ωB97X-D3(BJ) run on product complex of the gas-phase protolysis Ni(CH2CHCH2)Cp + CH3CH2OH → Ni(CH3CH2O)Cp + CH3CHCH2, multiplicity = 1 finished: Ni-C distance (bond that the reaction breaks) = 2.03 Å, Ni-C Mayer bond order (bond that the reaction breaks) = 1.20, H-O distance (bond that the reaction breaks) = 4.16 Å, H-O Mayer bond order (bond that the reaction breaks) = 0.00, Ni-O distance (bond that the reaction forms) = 1.83 Å, Ni-O Mayer bond order (bond that the reaction forms) = 0.79
hybrid DFT (HSE06) run on zinc-blende GaAs (space group F-43m), Na on Ga's site, net spin 0 μB at charge 0 and 1 μB at charge -1 (remark: the spin is unsure; may be a broken-symmetry spin state) finished: transition level above valence band (0/-1) = 0.20 eV, transition level below conduction band (0/-1) = 1.15 eV
hybrid DFT (HSE06) run on wurtzite AlN (space group P63mc), Zr on Al's site next to Zr on Al's site, charge -1, spin 1/2, about Cs symmetry, nucleus: Zr with 5 N at 2.11 to 2.62 Å, part of the defect and with the most spin (remark: hardly checked against measurements for such a metal; much of the isotropic part may be the PAW potential's error; the isotropic part is numerically unsure by about 3 MHz; the orbital term is left out, and may be large; the isotropic part lacks core polarization) finished: principal ⁹¹Zr hyperfine value (smallest in size) = 6.03 MHz, principal ⁹¹Zr hyperfine value (middle in size) = 7.60 MHz, principal ⁹¹Zr hyperfine value (largest in size) = 33.6 MHz
r2SCAN+rVV10 run on Co diffusion along the coincidence interface of Cu(111) with two sheets of graphene, 12:13 coincidence cell, 16.1° rotation, graphene strained -1.5% and -1.5% (remark: the same calculation in r2SCAN missed its lab check; an idealized interface) finished: migration barrier of the pair of substitutional Co and a vacancy on Cu sites (along [-101]) = 0.83 eV, migration barrier of the pair of substitutional Co and a vacancy on Cu sites (along [1-21]) = 0.83 eV, migration barrier of the Co interstitial or interstitialcy (along [-101]) = 0.39 eV, migration barrier of the Co interstitial or interstitialcy (along [1-21]) = 0.39 eV
collision-limit rate theory on r2SCAN-D4//ωB97X-D3(BJ) run on the gas-phase protolysis Sn(NH2)2Cl2 + NH3 → Sn(NH2)3Cl + HCl (remark: the same calculation in ωB97M-V missed its lab check on rates; no saddle was found, and the real rate may be far lower) finished: log10 of an upper bound on the rate constant in cm³ molecule⁻¹ s⁻¹ (100 °C, high-pressure limit) = -21.4, log10 of an upper bound on the rate constant in cm³ molecule⁻¹ s⁻¹ (200 °C, high-pressure limit) = -18.8, log10 of an upper bound on the rate constant in cm³ molecule⁻¹ s⁻¹ (300 °C, high-pressure limit) = -17.2, log10 of an upper bound on the rate constant in cm³ molecule⁻¹ s⁻¹ (400 °C, high-pressure limit) = -16.0
DD-r2SCAN run on zinc-blende ZnS (space group F-43m), S on Zn's site, net spin 0 μB at charge 0 and 1 μB at charge -1 finished: transition level above valence band (0/-1) = 2.10 eV, transition level below conduction band (0/-1) = 1.84 eV
DFT (PBEsol) run on C diffusion along the coincidence interface of Ru(0001) with N-terminated WC-type TaN(0001), 16:13 surface unit cells, twist angle 13.9°, in-plane strain in TaN of 2.2% and 2.2% (remark: the same calculation in r2SCAN missed its lab check; an idealized interface) finished: energy of the substitutional C above the most stable state of C there = 0.69 eV, energy of the interstitial C above the most stable state of C there = 0.00 eV
r2SCAN+rVV10 run on silicon-rich hydrogenated amorphous silicon nitride (SiN:H) with 13% H (modelled as Si52N56H16), reaction Si-H + NH3 → Si-NH2 + H2 of one molecule with one Si-H bond, at one 1.49 Å bond picked for a low product, with the attacked Si bonded to 1 H, 2 N and 1 Si, and the leaving H to 1 Si, with the molecule beside it, before it reacts (remark: the glass is a bond-switching model) finished: Bader charge of the attacked Si = 2.31 e, Bader charge of the leaving H = -0.66 e, Bader charge of the molecule's N = -1.24 e, Bader charge of the transferred H = 0.42 e